Calculated properties

1. ordered W0.25Mo0.75SSe (space group P3m1, No. 156), P atom occupying a Se lattice site (P(Se)) (site 4 of 4), 8.33% P doping: PBE+D3(BJ) (remark: doubtful) total magnetization of the cell 0.165 Bohr magnetons, largest atomic spin magnetic moment 0.026 Bohr magnetons
2. InGaZnO4 (indium gallium zinc oxide) (space group R3m, No. 160), neutral vacancy on the Zn sublattice (V(Zn)), calculated in a cell of 28 atoms: PBE total magnetization of the cell 2 Bohr magnetons, largest atomic spin magnetic moment 0.386 Bohr magnetons
3. CaAuAs (space group P63/mmc), La substituting for Ca, 12.5% La: r2SCAN (remark: doubtful) total magnetization of the cell 0.002 Bohr magnetons, largest atomic spin magnetic moment 0.000 Bohr magnetons
4. ordered Mg0.2Zn0.8O (space group Cm, No. 8), neutral vacancy on the Zn sublattice (V(Zn)) (site 3 of 4), calculated in a cell of 30 atoms: LAK total magnetization of the cell 2 Bohr magnetons, largest atomic spin magnetic moment 0.275 Bohr magnetons
5. Na2CaOF2 (space group P4/mmm, No. 123), Ag atom occupying a Ca lattice site (Ag(Ca)), +1% biaxial strain in the (001) plane (indexed on the ordered cell), 1 in 4: PBEsol (remark: doubtful) total magnetization of the cell 0.999 Bohr magnetons
6. Mg3B2O6 (space group Pnnm), Hg substituting for B, 12.5% Hg: PBE+D3(BJ) total magnetization of the cell 1 Bohr magnetons, largest atomic spin magnetic moment 0.462 Bohr magnetons
7. K2GeAs2 (space group Ibam), neutral As vacancy, 30-atom cell: r2SCAN+D3(BJ) total magnetization of the cell 1 Bohr magnetons, largest atomic spin magnetic moment 0.127 Bohr magnetons
8. ordered Zn0.5Cd0.5Te (space group P-4m2, No. 115), Bi atom occupying a Cd lattice site (Bi(Cd)), 25% Bi doping: LDA (remark: doubtful) total magnetization of the cell 0.345 Bohr magnetons, largest atomic spin magnetic moment 0.166 Bohr magnetons
9. MgHfTa2O8 (magnesium hafnium tantalum oxide) (space group C2, No. 5), neutral vacancy on the Ta sublattice (V(Ta)) (site 1 of 2), calculated in a cell of 24 atoms: PBE total magnetization of the cell 5 Bohr magnetons
10. rock-salt magnesium monosulfide (space group Fm-3m, No. 225), As atom occupying a S lattice site (As(S)), 3.7% As doping: HSE06 total magnetization of the cell 1 Bohr magnetons, largest atomic spin magnetic moment 0.309 Bohr magnetons
11. ordered Sn0.1Si0.9 (space group R3m, No. 160), Al atom occupying a Sn lattice site (Al(Sn)), sublattice concentration 1/4: r2SCAN+rVV10 (remark: doubtful: the moment doesn't fit the electron count, so bands are partly filled on this k-mesh) total magnetization of the cell 0.546 Bohr magnetons, largest atomic spin magnetic moment 0.041 Bohr magnetons
12. zinc-blende Si0.5Ge0.5, neutral vacancy on the Ge sublattice (V(Ge)), calculated in a cell of 32 atoms: r2SCAN (remark: doubtful: the moment doesn't fit the electron count, so bands are partly filled on this k-mesh) total magnetization of the cell 0.667 Bohr magnetons, largest atomic spin magnetic moment 0.049 Bohr magnetons
13. ordered In0.375Al0.625P (space group Cm, No. 8), neutral Al on the P site (Al(P)) (site 7 of 8), calculated in a cell of 32 atoms: PBEsol (remark: doubtful) total magnetization of the cell 0.219 Bohr magnetons, largest atomic spin magnetic moment 0.026 Bohr magnetons
14. ordered Ba0.5Sr0.5TiO3 (space group Pm, No. 6), neutral vacancy on the Ti sublattice (V(Ti)), calculated in a cell of 30 atoms: r2SCAN total magnetization of the cell 4 Bohr magnetons, largest atomic spin magnetic moment 0.668 Bohr magnetons
15. ordered Sn0.5Si0.5O2 (space group C222_1, No. 20), neutral interstitial H atom (H(i)), calculated in a cell of 24 atoms: PBE total magnetization of the cell 1 Bohr magnetons, largest atomic spin magnetic moment 0.348 Bohr magnetons
16. H4CdZnO4 (space group P2/m), Cu substituting for Zn, 1 in 4: LDA total magnetization of the cell 1 Bohr magnetons, largest atomic spin magnetic moment 0.602 Bohr magnetons